First-principles data

compound & space group & system & functional & remark & bulk modulus B$_{0}$ [GPa] & experiment \\
\hline
CsKAgInCl$_{6}$ & P4/nmm & - & PET-OMat-S (machine-learned potential) & - & 19 & - \\
CdHg$_{2}$SeTe$_{2}$ & P3m1 & - & Stillinger-Weber (force field) & - & 46 & - \\
Zr$_{2}$CTl MAX phase & - & on the lattice of Zr2CSn & PBEsol & - & 147 & - \\
FeCoPt & P3m1 & - & EAM (force field) & - & 177 & - \\
CdHgSTe & P3m1 & - & PET-OMat-S (machine-learned potential) & - & 39 & - \\
BiSbS3 & R3m & - & r2SCAN+D3(BJ) & - & 37 & - \\
Li$_{2}$PbO$_{2}$ & C2/c & - & SevenNet-l3i5 (machine-learned potential) & doubtful: it relaxed to a cell whose proportions differ from the given one's by over 8% & 35 & - \\
hcp Pb & P63/mmc & - & r2SCAN & - & 43 & bulk modulus 46.63 GPa (hcp, high-pressure phase, extrapolated to zero pressure, diamond anvil XRD) \\